Simulation summary

1. tetragonal CaNNiP (100) in P4/nmm, #129, 10.9-Å-thick slab: hybrid DFT (HSE06) DOS within ~0.2 eV of E<sub>F</sub> 0.258 states/eV per atom
2. tetragonal ordered Mg<sub>0.125</sub>Cd<sub>0.75</sub>Zn<sub>0.125</sub>Se in I-4m2, #119, neutral Zn on the Cd site, 32-atom supercell, referenced to the pure elements: hybrid DFT (HSE06) (remark: doubtful: it includes the strain energy of another functional's geometry) E<sub>f</sub> -0.13 eV